PdPo₃Te₂ [P-3m1, No. 164] was studied in r²SCAN, where its mass density equals 8.98 g/cm3, its formation energy ΔE_cp relative to the most competing phases equals 68 meV per atom, its cohesion energy equals 2.64 eV per atom and its D(E_F) equals 0.47 per eV per atom.
Within r²SCAN, Ti₃Mo₂Si₃N [P6₃/mcm, No. 193] is found to have a mass density of 5.98 g/cm3, a formation energy ΔE_cp relative to the most competing phases of -24 meV per atom, a cohesion energy of 5.87 eV per atom and a D(E_F) of 0.44 per eV per atom.
Lu₂SiCl₂ [R-3m, No. 166] was studied in r2SCAN+rVV10, where its mass density equals 6.11 g/cm3, its formation energy ΔE_cp relative to the most competing phases equals 28 meV per atom and its cohesion energy equals 5.08 eV per atom.
ScNbTe₂ [P6₃/mmc, No. 194] (non-spin-polarized) was studied in r2SCAN+rVV10, where its mass density equals 7.19 g/cm3, its cohesion energy equals 4.71 eV per atom and its D(E_F) equals 0.663 per eV per atom.
Within r2SCAN+rVV10, sodium yttrium chloride [R-3, No. 148] is found to have a mass density of 2.38 g/cm3, a formation energy ΔE_cp relative to the most competing phases of 9 meV per atom and a cohesion energy of 3.92 eV per atom.
Within r²SCAN, LuCoAl₅ [P4/mmm, No. 123] is found to have a mass density of 5.31 g/cm3, a formation energy ΔE_cp relative to the most competing phases of -6 meV per atom, a cohesion energy of 4.32 eV per atom and a D(E_F) of 0.27 per eV per atom.
CsKAg [Cmcm, No. 63] was studied in r²SCAN, where its mass density equals 2.44 g/cm3, its cohesion energy equals 1.34 eV per atom and its D(E_F) equals 0.746 per eV per atom.
Within vdW-DF-cx, ordered Hg₀.₅Zn₀.₅I₂ [I-4, No. 82] is found to have a mass density of 5.67 g/cm3 and a formation energy ΔE_cp relative to the most competing phases of -2 meV per atom.
Within r2SCAN+U+rVV10, Cs2PbVBr6 [Fm-3m] is found to have a mass density of 4.78 g/cm3.
Within r²SCAN, yttrium fluoroselenide [P6₃/mmc, No. 194] is found to have a mass density of 4.83 g/cm3, a formation energy ΔE_cp relative to the most competing phases of 39 meV per atom and a cohesion energy of 5.68 eV per atom.
Within r²SCAN, beta-scandium oxyhydroxide is found to have a mass density of 3.41 g/cm3, a formation energy ΔE_cp relative to the most competing phases of 12 meV per atom and a cohesion energy of 5.82 eV per atom. In experiments on ScO(OH) (orthorhombic, Cmcm), the density is 3020 kg/m³.
MgMnB₄ [Cmmm, No. 65] was studied in GGA-PBE, where its mass density equals 3.90 g/cm3, its formation energy ΔE_cp relative to the most competing phases equals -18 meV per atom, its cohesion energy equals 5.34 eV per atom and its D(E_F) equals 0.22 per eV per atom.
Within r²SCAN, ScCu₄Ga [Cmmm, No. 65] is found to have a mass density of 7.25 g/cm3, a formation energy ΔE_cp relative to the most competing phases of 20 meV per atom, a cohesion energy of 4.00 eV per atom and a D(E_F) of 0.47 per eV per atom.
Within r2SCAN+rVV10, NaTlCl₄ [I-42m, No. 121] is found to have a mass density of 3.65 g/cm3 and a cohesion energy of 2.73 eV per atom.
Within r²SCAN, CdGa2O4 [Cmcm] is found to have a mass density of 7.29 g/cm3 and a cohesion energy of 4.37 eV per atom. As measured, CdGa2O4 (spinel, Fd-3m) has a density of 6.62 g/cm³ (X-ray density).
Pa₅Si₃ [P6₃/mcm, No. 193] was studied in r²SCAN, where its mass density equals 11.21 g/cm3, its formation energy ΔE_cp relative to the most competing phases equals 90 meV per atom, its cohesion energy equals 6.11 eV per atom and its D(E_F) equals 1.29 per eV per atom.
CaI₂·H₂O [Imm2, No. 44] was studied in r²SCAN, where its mass density equals 3.61 g/cm3, its formation energy ΔE_cp relative to the most competing phases equals 42 meV per atom and its cohesion energy equals 3.45 eV per atom.
Ca₃YbS₄ [Pm-3m, No. 221] was studied in r²SCAN, where its mass density equals 3.84 g/cm3, its formation energy ΔE_cp relative to the most competing phases equals 8 meV per atom and its cohesion energy equals 4.96 eV per atom.
ordered Rb₀.₅Na₀.₅NbO₃ [R3, No. 146] was studied in r2SCAN+rVV10, where its mass density equals 5.04 g/cm3, its formation energy ΔE_cp relative to the most competing phases equals 21 meV per atom and its cohesion energy equals 6.01 eV per atom.
Within r2SCAN+rVV10, HfGe2O6 [R3] is found to have a mass density of 6.96 g/cm3, a formation energy ΔE_cp relative to the most competing phases of 139 meV per atom and a cohesion energy of 5.98 eV per atom.
Na₂NiP₂ [Cmcm, No. 63] was studied in r2SCAN+rVV10, where its mass density equals 2.93 g/cm3, its formation energy ΔE_cp relative to the most competing phases equals 31 meV per atom and its cohesion energy equals 3.36 eV per atom.
Within r²SCAN, zirconyl sulfate [I-4m2, No. 119] is found to have a mass density of 3.78 g/cm3, a formation energy ΔE_cp relative to the most competing phases of 52 meV per atom and a cohesion energy of 5.62 eV per atom.
Within r²SCAN, MgNb2W2O12 [R3] is found to have a mass density of 6.01 g/cm3, a formation energy ΔE_cp relative to the most competing phases of 60 meV per atom and a cohesion energy of 6.41 eV per atom.
MgZrS2 [P4/mmm] was studied in r²SCAN, where its mass density equals 4.13 g/cm3, its formation energy ΔE_cp relative to the most competing phases equals 282 meV per atom, its cohesion energy equals 4.81 eV per atom and its D(E_F) equals 0.34 per eV per atom.